Formula, Space group, System, Theory, Remark, Result
coesite (SiO2), C2/c, "B substituting for Si (site 2 of 2), 1 in 8", SevenNet-0 (machine-learned potential), -, substitution energy 4.00 eV
monoclinic hafnium oxide(0 1 0), -, 10.3 Å film, DFT (PBE), doubtful: the cell's symmetry or starting geometry may have kept it from a lower structure, ionization energy 3.60 eV
HfTa2C3, P-3m1, -, DFT (PBE), -, lowest optical phonon at the zone centre (negative if imaginary) 102.4 cm⁻¹
NaLiSi4N6, Cm, -, PET-MAD-S 1.6 (machine-learned potential), -, volume 10.2 Å³/atom
Si3C2Ge, P2_1, "neutral Li_i, 24-atom cell", DFT (r2SCAN), -, largest shift of a host atom 0.107 Å
MoVS2Se2, P-6m2, "neutral Mo_V, 24-atom cell", DFT (r2SCAN), -, net spin moment of the cell 1.989 μB; largest spin moment on one atom 0.738 μB
AgMg2GaSe2S2, Pmn2_1, -, PET-MAD-S 1.6 (machine-learned potential), -, energy of formation -1.08 eV/atom
Al2SeS, P6_3mc, "free-standing 2D crystal, 1 layer", PBEsol+D3(BJ), doubtful, mean electron mass 0.50 m_e